The initial uptake of (benzene)(1,3-cyclohexadiene)ruthenium with no inhibitor on clean Ru(0001) surface versus an a-SiO2 surface with 4.1 OH groups per nm² (precursor at 10 Pa) was studied in transition-state theory on optB88-vdW//r2SCAN+rVV10 (no better than guessing on published processes) (remark: r2SCAN+rVV10 missed its lab check on sticking probabilities; first steps on ideal surfaces, not a film's selectivity; one patch of a glass that a learned potential made; the limits are for a further step that takes 1 s or no time; the slab has a lower form; this approach missed its lab check on selectivity; uptake on Ru(0001) may be too high; uptake on SiO2 may be too low), where its minimum log10 ratio of the uptake rate on Ru(0001) to that on SiO2 at 150 °C equals 0.0, its minimum log10 ratio of the uptake rate on Ru(0001) to that on SiO2 at 250 °C equals 0.6, its minimum log10 ratio of the uptake rate on Ru(0001) to that on SiO2 at 350 °C equals 1.3, its upper limit of log10 of the uptake rate on Ru(0001) over that on SiO2 at 150 °C equals 1.1, its upper limit of log10 of the uptake rate on Ru(0001) over that on SiO2 at 250 °C equals 4.5 and its upper limit of log10 of the uptake rate on Ru(0001) over that on SiO2 at 350 °C equals 6.9.